{"formula": "TaZrN2", "sg": "Pmc21, no. 26", "xc": "DFT (PBEsol)", "density of states N(E) averaged over approximately EF ± 0.2 eV [states/eV per atom]": 0.384, "Hill shear modulus [GPa]": 67.05, "E_Hill [GPa]": 179.5, "Poisson's ratio (Voigt–Reuss–Hill average)": 0.338, "vL (polycrystal) [km/s]": 5.468, "transverse acoustic velocity vT in polycrystalline form [km/s]": 2.703}
{"formula": "ordered Nb0.5Ta0.5", "sg": "Cmmm, no. 65", "case": "on the lattice of NbMo", "xc": "AM05", "density of states N(E) averaged over approximately EF ± 0.2 eV [states/eV per atom]": 1.320, "⟨vF⟩ [10⁵ m/s]": 5.652, "free-carrier plasma energy averaged over all directions [eV]": 9.300, "(ρλ)_avg over directions [10⁻¹⁶ Ω m²]": 3.984}
{"formula": "TaTiW2", "sg": "Fm-3m, no. 225", "xc": "LAK", "density of states N(E) averaged over approximately EF ± 0.2 eV [states/eV per atom]": 1.174, "⟨vF⟩ [10⁵ m/s]": 5.288}
{"formula": "Nb3Ru", "sg": "Pm-3n", "xc": "MS2", "density of states N(E) averaged over approximately EF ± 0.2 eV [states/eV per atom]": 0.684}
{"formula": "ZrNi2Si2", "sg": "I4/mmm, no. 139", "case": "+1.5% uniaxial strain along [001]", "xc": "r2SCAN meta-GGA", "density of states N(E) averaged over approximately EF ± 0.2 eV [states/eV per atom]": 0.585, "free-carrier plasma energy averaged over all directions [eV]": 5.222, "in-plane Drude plasma frequency [eV]": 4.521, "Drude ħω_p (c-axis component) [eV]": 6.398, "(ρλ)_avg over directions [10⁻¹⁶ Ω m²]": 9.845, "in-plane ρλ product [10⁻¹⁶ Ω m²]": 11.99}
{"formula": "VAl", "sg": "P21/m, no. 11", "xc": "DFT (PBEsol)", "density of states N(E) averaged over approximately EF ± 0.2 eV [states/eV per atom]": 0.714, "⟨vF⟩ [10⁵ m/s]": 2.614, "free-carrier plasma energy averaged over all directions [eV]": 3.536, "(ρλ)_avg over directions [10⁻¹⁶ Ω m²]": 13.09}
{"formula": "MnCo2Sn3", "sg": "Cmmm, no. 65", "case": "+2% biaxial strain in the (100) plane, other dimensions held", "xc": "r2SCAN meta-GGA", "density of states N(E) averaged over approximately EF ± 0.2 eV [states/eV per atom]": 0.554, "spin polarisation in the vicinity of the Fermi level [%]": -8.57, "largest single-site spin moment (m_max) [μ_B]": 3.638}
{"formula": "Ag3Al", "sg": "Cmmm", "xc": "vdW-DF-cx", "density of states N(E) averaged over approximately EF ± 0.2 eV [states/eV per atom]": 0.273, "⟨vF⟩ [10⁵ m/s]": 9.856}